First-principles data

According to HSE, the BeHgZn₃Te₅ (1 0 0) surface in Imm2 (4.3 Å film) has an electron affinity of 2.94 eV.
At the r²SCAN level, K₅HBr₄ in I4/mmm shows a calculated band gap of 3.70 eV.
According to MACE-MPA-0 (machine-learned potential), the Ta₃Al₂ (1 0 0) surface in P4/mbm (10.4 Å film) has a surface energy of 2.33 J/m².
At the HSE12 level, the Pd₅Ag₄Zn (1 1 0) surface in P4/mmm (8.0 Å film) shows a calculated band gap of 0.00 eV.
According to HSE, the Zr₃Al₂ (1 0 0) surface in P4₂/mnm (11.4 Å film) has a work function of 3.62 eV.
According to OFR2, Ag₂BiSbO₂S₂ in Imma (remark: doubtful) has a hole mass (harmonic mean over directions) of 0.454 m_e.
At the GGA-PBEsol level, the Ti₂NbRu₆Al₃ (101̄0) surface in P3̄m1 (7.4 Å film) shows a surface energy of 2.95 J/m².
At the SevenNet-0 (machine-learned potential) level, N-site O (ON) (site 1 of 3) in ZrNb₅N₆ in P6̄m2 (1 in 24) shows a substitution energy of -1.37 eV.
At the r²SCAN level, Si substituting for Sn in Cu2ZnSnS4 in I-4 (1 in 5) shows a lattice constant a of 5.379 Å, a lattice constant c of 10.74 Å, a mean distance from the doped site to its 4 nearest neighbours of 2.168 Å and a change in volume per atom of -1.976 %.
At the HSE level, a neutral vacant Ag site (VAg) in AgIn₃As₂Se₂ in P4̄m2 (32-atom cell) shows a calculated widest gap near the Fermi level of 0.613 eV and a calculated gap between filled and empty levels of 0.000 eV.
According to rev-vdW-DF2, the ordered Mg₀.₈Zn₀.₂In (1 0 0) surface in P1̄ (10.1 Å film) has a calculated band gap of 0.00 eV.
At the vdW-DF level, ordered Cd₀.₄Zn₀.₆S₀.₄Te₀.₆ in Cm shows a calculated band gap of 0.28 eV.